{"formula": "amorphous indium zinc oxide with an atomic In:Zn ratio of 1:5", "case": "Zn atom (bonded to 4 O at 1.96 to 2.03 Å), quenched sample no. 4, free of defects", "xc": "LAK on r2SCAN geometries", "remark": "such values missed their lab check; a learned potential made the glass", "⁶⁷Zn quadrupolar coupling constant C_Q [MHz]": -20.4}
{"formula": "amorphous In-Ga-Zn oxide (In:Ga:Zn = 5:1:6)", "case": "Zn atom (bonded to 4 O at 1.94 to 2.01 Å), defect-free, quenched sample 7", "xc": "LAK on r2SCAN geometries", "remark": "such values missed their lab check; a learned potential made the glass", "⁶⁷Zn quadrupolar coupling constant C_Q [MHz]": -11.8}
{"formula": "amorphous gallium zinc oxide with an atomic Ga:Zn ratio of 1:2", "case": "Zn atom (bonded to 4 O; 3.38 Å from the defect) at interstitial H (charge -1; as H on metal; nearest metals Ga at 1.6 Å, Zn at 2.9 Å, Zn at 3.1 Å, Ga at 3.2 Å and Zn at 3.4 Å)", "xc": "LAK on r2SCAN geometries", "remark": "such values missed their lab check; a learned potential made the glass; usually not the lowest form at this charge", "⁶⁷Zn quadrupolar coupling constant C_Q [MHz]": 12.7}
{"formula": "amorphous gallium zinc oxide with an atomic Ga:Zn ratio of 1:5", "case": "Zn atom (neighbours O at 1.94, 1.95 and 1.98 Å; H at 1.64 Å; nearest metal Zn at 2.59 Å; 1.64 Å from the defect) at interstitial H (charge -1; as H on metal; nearest metals Zn at 1.6 Å, Zn at 1.7 Å, Zn at 2.4 Å, Zn at 2.4 Å and Zn at 3.0 Å)", "xc": "HSE06 on r2SCAN geometries", "remark": "such values missed their lab check; a learned potential made the glass; usually not the lowest form at this charge", "⁶⁷Zn quadrupolar coupling constant C_Q [MHz]": 14.9, "quadrupole asymmetry parameter η": 0.19}
{"formula": "amorphous mixed oxide of indium, gallium and zinc in the atomic proportions 1:1:2", "case": "Zn atom (bonded to 4 O and 1 H; to 5 O without the defect; 1.77 Å from the defect) at interstitial H (charge -1; as H on metal; nearest metals Zn at 1.8 Å, Zn at 1.8 Å, Zn at 2.5 Å, Zn at 2.7 Å and In at 3.0 Å)", "xc": "DFT (r2SCAN)", "remark": "such values missed their lab check; a learned potential made the glass; usually not the lowest form at this charge", "⁶⁷Zn quadrupolar coupling constant C_Q [MHz]": 18.0, "quadrupole asymmetry parameter η": 0.63}
{"formula": "amorphous mixed oxide of indium, gallium and zinc in the atomic proportions 1:3:6", "case": "Zn atom (bonded to 3 O; 3.12 Å from the defect) at interstitial H (charge +1; as a hydroxyl; nearest metals Ga at 2.5 Å, Zn at 2.6 Å, In at 3.0 Å, Zn at 3.0 Å and Zn at 3.1 Å)", "xc": "LAK on r2SCAN geometries", "remark": "such values missed their lab check; a learned potential made the glass", "⁶⁷Zn quadrupolar coupling constant C_Q [MHz]": 61.3}
{"formula": "amorphous In-Zn oxide (In:Zn = 2:1)", "case": "Zn atom (bonded to 5 O; 2.93 Å from the defect) at interstitial H (charge +1; as a hydroxyl; nearest metals Zn at 2.4 Å, In at 2.5 Å, In at 2.6 Å, In at 2.7 Å and Zn at 2.8 Å)", "xc": "LAK on r2SCAN geometries", "remark": "such values missed their lab check; a learned potential made the glass", "⁶⁷Zn quadrupolar coupling constant C_Q [MHz]": -10.9}
{"formula": "amorphous gallium zinc oxide with an atomic Ga:Zn ratio of 1:1", "case": "Zn atom (bonded to 4 O; 3.36 Å from the defect) at an O vacancy holding one H (charge -1; as H on metal; the missing O was bonded to 2 Ga and 1 Zn; nearest metals Zn at 1.7 Å, Ga at 1.7 Å, Ga at 2.1 Å, Zn at 3.4 Å and Ga at 3.5 Å)", "xc": "LAK on r2SCAN geometries", "remark": "such values missed their lab check; a learned potential made the glass; metals trap two of the electrons", "⁶⁷Zn quadrupolar coupling constant C_Q [MHz]": 27.6}
{"formula": "amorphous indium zinc oxide with an atomic In:Zn ratio of 1:3", "case": "Zn atom (bonded to 4 O at 1.92 to 2.04 Å) (the lower in coupling of 2 such), quenched sample no. 7, free of defects", "xc": "r2SCAN with semicore states", "remark": "such values missed their lab check; a learned potential made the glass", "⁶⁷Zn quadrupolar coupling constant C_Q [MHz]": -19.6}
{"formula": "amorphous mixed oxide of indium, gallium and zinc in the atomic proportions 2:3:1", "case": "Zn atom (bonded to 4 O; 3.73 Å from the defect) at interstitial H (charge -1; as a hydroxyl; nearest metals Zn at 2.4 Å, Ga at 2.6 Å, In at 2.7 Å, In at 2.8 Å and Ga at 3.0 Å)", "xc": "LAK on r2SCAN geometries", "remark": "such values missed their lab check; a learned potential made the glass; it may ionize in a larger cell; metals trap two of the electrons, and in HSE06 such forms are almost never as stable as charge +1", "⁶⁷Zn quadrupolar coupling constant C_Q [MHz]": 21.7}
{"formula": "amorphous mixed oxide of indium, gallium and zinc in the atomic proportions 2:1:3", "case": "Zn atom (bonded to 4 O; 3.04 Å from the defect) at interstitial H (charge +1; as a hydroxyl; nearest metals Ga at 2.2 Å, Zn at 2.4 Å, Zn at 2.6 Å, Ga at 2.9 Å and In at 2.9 Å)", "xc": "HSE06 on r2SCAN geometries", "remark": "such values missed their lab check; a learned potential made the glass", "⁶⁷Zn quadrupolar coupling constant C_Q [MHz]": -19.1}
{"formula": "amorphous mixed oxide of indium, gallium and zinc in the atomic proportions 1:1:4", "case": "Zn atom (bonded to 6 O; to 5 O without the defect; 2.76 Å from the defect) at interstitial H (charge -1; as a hydroxyl; nearest metals Zn at 2.5 Å, Zn at 2.7 Å, Zn at 2.8 Å, Zn at 2.8 Å and Ga at 3.0 Å)", "xc": "LAK on r2SCAN geometries", "remark": "such values missed their lab check; a learned potential made the glass; metals trap two of the electrons, and in HSE06 such forms are almost never as stable as charge +1", "⁶⁷Zn quadrupolar coupling constant C_Q [MHz]": 22.4}
{"formula": "amorphous In-Ga-Zn oxide (In:Ga:Zn = 1:3:2)", "case": "Zn atom (bonded to 3 O and 1 H; to 4 O without the defect; 1.73 Å from the defect) at an O vacancy holding one H (charge +1; as H on metal; the missing O was bonded to 1 Ga and 3 Zn; nearest metals Zn at 1.9 Å, Zn at 1.9 Å, Ga at 2.4 Å, Zn at 3.0 Å and Ga at 3.4 Å)", "xc": "DFT (r2SCAN)", "remark": "such values missed their lab check; a learned potential made the glass", "⁶⁷Zn quadrupolar coupling constant C_Q [MHz]": -11.9, "quadrupole asymmetry parameter η": 0.89}
{"formula": "amorphous indium zinc oxide with an atomic In:Zn ratio of 1:2", "case": "Zn atom (bonded to 3 O; to 4 O without the defect; 1.83 Å from the defect) at an O vacancy holding one H (charge -1; as H on metal; the missing O was bonded to 4 Zn; nearest metals Zn at 1.6 Å, Zn at 1.6 Å, Zn at 1.8 Å, Zn at 2.1 Å and Zn at 3.3 Å)", "xc": "DFT (r2SCAN)", "remark": "such values missed their lab check; a learned potential made the glass; it may ionize in a larger cell; metals trap two of the electrons, and in HSE06 such forms are almost never as stable as charge +1", "⁶⁷Zn quadrupolar coupling constant C_Q [MHz]": -17.0, "quadrupole asymmetry parameter η": 0.24}
{"formula": "amorphous In-Ga-Zn oxide (In:Ga:Zn = 2:1:2)", "case": "Zn atom (bonded to 4 O; 3.26 Å from the defect) at interstitial H (charge +1; as a hydroxyl; nearest metals Zn at 2.5 Å, In at 2.6 Å, In at 2.7 Å, Zn at 2.9 Å and In at 3.1 Å)", "xc": "DFT (r2SCAN)", "remark": "such values missed their lab check; a learned potential made the glass", "⁶⁷Zn quadrupolar coupling constant C_Q [MHz]": -25.2, "quadrupole asymmetry parameter η": 0.27}
{"formula": "amorphous indium zinc oxide with an atomic In:Zn ratio of 1:1", "case": "Zn atom (bonded to 4 O; 3.81 Å from the defect) at an O vacancy (charge +2; the missing O was bonded to 1 In and 3 Zn; nearest metals In at 1.9 Å, Zn at 2.2 Å, Zn at 2.6 Å, Zn at 3.0 Å and Zn at 3.3 Å)", "xc": "DFT (r2SCAN)", "remark": "such values missed their lab check; a learned potential made the glass; includes a lasting rearrangement of the glass", "⁶⁷Zn quadrupolar coupling constant C_Q [MHz]": 37.2, "quadrupole asymmetry parameter η": 0.21}
{"formula": "amorphous Ga-Zn oxide (Ga:Zn = 2:1)", "case": "Zn atom (bonded to 4 O at 1.90 to 2.02 Å), defect-free, quenched sample 4", "xc": "r2SCAN with semicore states", "remark": "such values missed their lab check; a learned potential made the glass", "⁶⁷Zn quadrupolar coupling constant C_Q [MHz]": 11.6}
{"formula": "amorphous Ga-Zn oxide (Ga:Zn = 5:1)", "case": "Zn atom (bonded to 4 O; 3.97 Å from the defect) at interstitial H (charge +1; as a hydroxyl; nearest metals Ga at 2.4 Å, Ga at 2.4 Å, Ga at 2.6 Å, Zn at 2.7 Å and Zn at 3.1 Å)", "xc": "HSE06 on r2SCAN geometries", "remark": "such values missed their lab check; a learned potential made the glass", "⁶⁷Zn quadrupolar coupling constant C_Q [MHz]": -17.2}
{"formula": "amorphous mixed oxide of indium, gallium and zinc in the atomic proportions 1:2:1", "case": "Zn atom (bonded to 5 O at 1.96 to 2.17 Å), quenched sample no. 8, free of defects", "xc": "r2SCAN with semicore states", "remark": "such values missed their lab check; a learned potential made the glass", "⁶⁷Zn quadrupolar coupling constant C_Q [MHz]": -17.5}
{"formula": "amorphous InGaZnO4 (a-InGaZnO4)", "case": "Zn atom (bonded to 3 O; to 4 O without the defect; 1.71 Å from the defect) at an O vacancy holding one H (charge -1; as H on metal; the missing O was bonded to 1 In, 2 Ga and 1 Zn; nearest metals Ga at 1.5 Å, Zn at 1.7 Å, In at 2.4 Å, Ga at 2.5 Å and Ga at 2.9 Å)", "xc": "LAK on r2SCAN geometries", "remark": "such values missed their lab check; a learned potential made the glass; it may ionize in a larger cell; metals trap two of the electrons, and in HSE06 such forms are almost never as stable as charge +1", "⁶⁷Zn quadrupolar coupling constant C_Q [MHz]": 21.0}
{"formula": "amorphous mixed oxide of indium, gallium and zinc in the atomic proportions 3:2:1", "case": "Zn atom (bonded to 4 O and 1 H; to 4 O without the defect; 1.77 Å from the defect) at an O vacancy holding one H (charge -1; as H on metal; the missing O was bonded to 1 In, 1 Ga and 2 Zn; nearest metals Ga at 1.8 Å, Zn at 2.1 Å, In at 2.4 Å, Zn at 2.7 Å and Ga at 3.2 Å)", "xc": "LAK on r2SCAN geometries", "remark": "such values missed their lab check; a learned potential made the glass; it may ionize in a larger cell; metals trap two of the electrons, and in HSE06 such forms are almost never as stable as charge +1", "⁶⁷Zn quadrupolar coupling constant C_Q [MHz]": -19.4}
{"formula": "amorphous In-Zn oxide (In:Zn = 5:1)", "case": "Zn atom (bonded to 4 O; to 5 O without the defect; 2.55 Å from the defect) at interstitial H (charge -1; as a hydroxyl; nearest metals Zn at 2.5 Å, In at 2.7 Å, In at 2.9 Å, In at 2.9 Å and In at 3.1 Å)", "xc": "LAK on r2SCAN geometries", "remark": "such values missed their lab check; a learned potential made the glass; it may ionize in a larger cell; metals trap two of the electrons, and in HSE06 such forms are almost never as stable as charge +1; includes a lasting rearrangement of the glass", "⁶⁷Zn quadrupolar coupling constant C_Q [MHz]": -22.0}
{"formula": "amorphous mixed oxide of indium, gallium and zinc in the atomic proportions 3:1:1", "case": "Zn atom (bonded to 4 O; 3.98 Å from the defect) at an O vacancy holding one H (charge -1; as H on metal; the missing O was bonded to 2 In, 1 Ga and 1 Zn; nearest metals Zn at 2.0 Å, Ga at 2.1 Å, In at 2.3 Å, In at 2.5 Å and In at 3.2 Å)", "xc": "HSE06 on r2SCAN geometries", "remark": "such values missed their lab check; a learned potential made the glass; it may ionize in a larger cell; metals trap two of the electrons, and in HSE06 such forms are almost never as stable as charge +1", "⁶⁷Zn quadrupolar coupling constant C_Q [MHz]": 8.5}
{"formula": "amorphous mixed oxide of indium, gallium and zinc in the atomic proportions 3:1:2", "case": "Zn atom (bonded to 4 O; 3.84 Å from the defect) at an O vacancy holding two H (charge 0; as two H on metals; the missing O was bonded to 2 In, 1 Ga and 1 Zn; nearest metals In at 2.0 Å, In at 2.2 Å, Ga at 2.3 Å, Zn at 2.8 Å and Ga at 3.3 Å)", "xc": "LAK on r2SCAN geometries", "remark": "such values missed their lab check; a learned potential made the glass; includes a lasting rearrangement of the glass", "⁶⁷Zn quadrupolar coupling constant C_Q [MHz]": 38.7}
{"formula": "amorphous mixed oxide of indium, gallium and zinc in the atomic proportions 1:4:1", "case": "Zn atom (bonded to 5 O; 3.51 Å from the defect) at an O vacancy holding one H (charge -1; as H on metal; the missing O was bonded to 2 Ga and 1 Zn; nearest metals Ga at 1.5 Å, Ga at 1.5 Å, Zn at 2.1 Å, Zn at 3.5 Å and Zn at 3.6 Å)", "xc": "HSE06 on r2SCAN geometries", "remark": "such values missed their lab check; a learned potential made the glass; metals trap two of the electrons, and in HSE06 such forms are almost never as stable as charge +1", "⁶⁷Zn quadrupolar coupling constant C_Q [MHz]": 22.4}
{"formula": "amorphous mixed oxide of indium, gallium and zinc in the atomic proportions 4:2:3", "case": "Zn atom (bonded to 4 O; 3.70 Å from the defect) at an O vacancy holding one H (charge -1; as H on metal; the missing O was bonded to 1 In, 1 Ga and 2 Zn; nearest metals Zn at 1.6 Å, Ga at 1.7 Å, Zn at 2.0 Å, In at 2.6 Å and Zn at 3.2 Å)", "xc": "HSE06 on r2SCAN geometries", "remark": "such values missed their lab check; a learned potential made the glass; it may ionize in a larger cell; metals trap two of the electrons, and in HSE06 such forms are almost never as stable as charge +1", "⁶⁷Zn quadrupolar coupling constant C_Q [MHz]": 24.0}